When hexagonal Mn4AlSiC2 (P-6m2, hexagonal) is calculated with r2SCAN, the permittivity at 633 nm (ε1) is 8.6 and the permittivity at 633 nm (ε2) is 26.
When rhombohedral LaPt2In (R-3m, rhombohedral) is calculated with r2SCAN, the wavelength (dip in reflectance) is 460 nm and the reflectance (dip in reflectance) is 44 %.
We ran r2SCAN on CsRuIO6 (P312) and found that its energy above hull is 35 meV/atom, its cohesive energy is 3.74 eV/atom, its density is 4.73 g/cm³ and its formation energy with spin-orbit coupling is -0.925 eV/atom.
We ran r2SCAN on CrAm6Si2S14 (P3) and found that its states at the Fermi level per eV per atom of its element (Cr 3d) is 0.052, its states at the Fermi level per eV per atom of its element (Am 6d) is 0.059, its states at the Fermi level per eV per atom of its element (Am 5f) is 1.35, its states at the Fermi level per eV per atom of its element (Si 3p) is 0.008 and its states at the Fermi level per eV per atom of its element (S 3p) is 0.14.
We ran r2SCAN on tetragonal HfZrZnAl (I-4m2, tetragonal) and found that its theoretical band gap is 0.00 eV.
We ran r2SCAN on NaHf2(AsO4)3 (R-3c) and found that its field gradient Vzz (Na) is -0.76 ×10²¹ V/m², its field gradient's asymmetry (Na) is 0.00, its quadrupole coupling size (Na) is 1.91 MHz, its highest NQR line (Na) is 0.955 MHz, its field gradient Vzz (Hf) is -2.01 ×10²¹ V/m² and its field gradient's asymmetry (Hf) is 0.00.
When orthorhombic Cu2ZnSiTe2Se2 (Fmm2, orthorhombic) is calculated with r2SCAN, the electrons per atom (filled shells, Cu 3d) is 9.8, the band centre from the valence band top (filled shells, Cu 3d) is -2.29 eV, the electrons per atom (filled shells, Zn 3d) is 10, the band centre from the valence band top (filled shells, Zn 3d) is -7.72 eV, the electrons per atom (filled shells, Si 3p) is 2.4 and the electrons per atom (filled shells, Te 5s) is 1.8.
When monoclinic K3BiZn2O6 (C2/m, monoclinic) is calculated with r2SCAN, the distance to the next valence band is 0.03 eV.